formula	space group	system	functional	result
PtNi₃Si₄	P2₁/m, monoclinic	-	r2SCAN	calculated bandgap 0.00 eV
VMg₂O₃	P3̄m1, trigonal	-	r2SCAN	bulk modulus B 174 GPa
orthorhombic rhenium dioxide	-	wavelength: 1550, thickness: 10	r2SCAN	minimum plasma frequency over polarization directions 2.83 eV; principal plasma energy ratio ħω_p,mid/ħω_p,max 0.97; width of the transparency window above the lowest plasmon 0.00 eV; reflectance (1550 nm) 47 %; plasmonic quality factor −ε_1/ε_2 at 1550 nm 0.59; lightness L* 70
BS (boron monosulfide)	R3m, rhombohedral	-	HSE06+D3	cell volume per atom 13.2 A^3/atom